| Formula | System | Method | Remark | ΔHr at 298 K [eV] |
|---|---|---|---|---|
| the reaction Ni(CH2CHCH2)Cp(g) + 3/2 (CH3)3CNH2(g) → Ni(s) + 25/6 CH3CHCH2(g) + 3/2 HCN(g) | - | CCSD(T) with measured sublimation enthalpies | - | 2.69 |
| the reaction 6 [AlH(CH3)2]2(g) + 1/2 [ScCl3]2(g) → Al3Sc(s) + 6 Al(CH3)3(g) + 3 Al(CH3)2Cl(g) + 6 H2(g) | - | ωB97M-V with measured sublimation enthalpies and rev-vdW-DF2's formation energy of the solid | this method missed its lab check | 3.28 |
| reaction Cu(hfac)(vtms)(g) + 2 Al(CH3)3(g) → CuAl2(s) + vtms(g) + 11/16 CF2CCHCCF(g) + 63/16 CH3F(g) + 2 CO(g) + 13/8 CH4(g) | hfac: hexafluoroacetylacetonate, vtms: vinyltrimethylsilane, SiC5H12 | ωB97M-V with measured sublimation enthalpies and rev-vdW-DF2's formation energy of the solid | this method missed its lab check | 4.21 |
| reaction WH2Cp2(g) + 1/4 CH3CH(CH3)OH(g) → W(s) + 7/2 CH3CCH(g) + 1/4 CO(g) | - | ωB97M-V with measured sublimation enthalpies | this method missed its lab check | 4.22 |
| reaction 2 MoOCl4(g) + 4 SiH3Cl(g) → MoSi2(s) + MoO2Cl2(g) + 2 SiCl2(g) + 3 Cl2(g) + 6 H2(g) | - | CCSD(T) with measured sublimation enthalpies and rev-vdW-DF2's formation energy of the solid | - | 5.76 |
| reaction Ni(CH2CHCH2)Cp(g) + 5/2 SiH2Cl2(g) → NiSi2(s) + CpH(g) + 1/2 SiCl2(g) + 3/2 C2H2(g) + H2(g) + 4 HCl(g) | - | ωB97M-V with measured sublimation enthalpies and rev-vdW-DF2's formation energy of the solid | this method missed its lab check | 4.54 |
| reaction 7 Al(CH3CH(CH2)CH3)3(g) + 2 Ni(acac)2(g) → Ni2Al3(s) + 4 Al(CH3CH(CH2)CH3)2(acac)(g) + 13 CH3C(CH2)CH3(g) + 13/2 H2(g) | acac: acetylacetonate | ωB97M(2) with measured sublimation enthalpies and rev-vdW-DF2's formation energy of the solid | the same calculation in ωB97M-V missed its lab check | -2.64 |
| reaction Ni(iPr-amd)2(g) + 3 Al(N(CH3)2)3(g) → NiAl3(s) + HiPr-amd(g) + CH3CHCH2(g) + 9 CH3NCH2(g) + CH3CCH(g) + CH3CN(g) + 9/2 H2(g) + NH3(g) | HiPr-amd: N,N'-diisopropylacetamidine, iPr-amd: N,N'-diisopropylacetamidinate | ωB97M-V with measured sublimation enthalpies and rev-vdW-DF2's formation energy of the solid | this method missed its lab check | 13.29 |